antimony trisulfide (Sb2S3) (P2_1/c) by r2SCAN+rVV10 -> lattice thermal conductivity along the most conductive direction at 300 K (BTE, r2SCAN) 3.11 W m⁻¹ K⁻¹